First-principles data

rhombohedral GeSb2Se7 (R-3m, rhombohedral) / r2SCAN+rVV10 / E_f -0.03 eV per atom
NaNiO2 (P3121) / DFT-HSE06 / E_f -1.20 eV per atom
triclinic AlMnLaO4 (P1, triclinic) / r2SCAN+U / E_f -3.17 eV per atom
triclinic Ga2O5Se (P-1, triclinic) / r2SCAN+rVV10 / E_f -1.60 eV per atom
triclinic CoSrO2F (P-1, triclinic) / r2SCAN+U / E_f -2.52 eV per atom
Zn3Fe2Al4Te12 (I-42m) / HSE06+D3 / E_f -0.41 eV per atom
hexagonal Zn11Ta8 (P-6m2, hexagonal), no spin / DFT-r2SCAN / E_f -0.15 eV per atom
trigonal Bi5Ni2ScY2 (P3m1, trigonal) / r2SCAN+rVV10 / E_f -0.64 eV per atom